{"compound": "2H-AlN", "system": "(11-20)-oriented surface, 9.4 Å film", "method": "HSE", "EA [eV]": 2.51, "observed": "AlN (P63mc): electron affinity 1.9 eV"}